Compound & Symmetry & Case & Method & Remark & Surface energy γ [J/m²] \\
\hline
Co$_4$P$_2$Zr (001) surface & P4$_2$/mnm, #136 & 7.0 Å thick film & PET-OMat-S (machine-learned potential) & - & 2.24 \\
CaMg$_3$Zn (010) surface & P2$_1$/m, #11 & 6.4 Å thick film & DFT-r2SCAN & - & 0.77 \\
Cu2GeO3 & Cc & (010) surface, 15.9 Å film & HISS & doubtful: it includes the strain energy of another functional's geometry & 1.10 \\
Ga$_2$La$_3$Rh$_4$ (010) surface & C2/m, #12 & 4.2 Å thick film & DFT-HSE06 & doubtful: it includes the strain energy of another functional's geometry & 1.11 \\
Ir$_2$Sn$_2$Zn (10$\bar{1}$1) surface & P$\bar{3}$m1, #164 & 12.4 Å thick film & DFT-HSE06 & doubtful: it includes the strain energy of another functional's geometry & 1.21 \\
Ta4Mn & I4/m & (110) surface, 15.3 Å film & r2SCAN+rVV10 & - & 3.17 \\
CoMnNi$_2$ (100) surface & I4/mmm, #139 & 3.5 Å thick film & DFT-PBEsol & - & 2.54 \\
Co$_2$IrPt (11$\bar{2}$0) surface & R$\bar{3}$m, #166 & 4.0 Å thick film & SevenNet-0 (machine-learned potential) & - & 2.47 \\
Ag$_2$F$_5$H$_2$ (010) surface & Immm, #71 & 4.8 Å thick film & DFT-HSE06 & doubtful: it includes the strain energy of another functional's geometry & 0.08 \\
CoNi$_3$Pt$_2$ (010) surface & Cm, #8 & 5.3 Å thick film & DFT-r2SCAN & doubtful: the cells may differ in a second way, such as a distortion that only some of them made, so their differences needn't come from the stated change & 2.16 \\
Sc3SiN & P4/mbm & (100) surface, 9.1 Å film & BEEF-vdW & doubtful: it includes the strain energy of another functional's geometry & 1.40 \\
MgSn$_5$Te$_6$ (010) surface & C2/m, #12 & 19.8 Å thick film & DFT-r2SCAN & - & 0.30 \\